DFT results

At the DFT (LDA) level, a Co substitutional on Cr (CoCr) in cubic WCr4Al [No. 216] (1 of 16 replaced) shows a density of states N(E) averaged over approximately EF ± 0.4 eV of 0.861 states/eV per atom. According to DFT-PBEsol, the (100) face of monoclinic Hf2PdSi2 [No. 12] (4.5 Å thick film) has a surface energy of 2.3 J m⁻². At the HISS level, the (11-20) face of rhombohedral KInSbH [No. 160] (9.1 Å thick film) (remark: doubtful: it includes the strain energy of another functional's geometry) shows a surface energy of 0.4 J m⁻². At the HISS level, the (10-11) face of trigonal dilithium hexafluorozirconate (6.3 Å thick film) shows an ionization potential of 12.5 eV.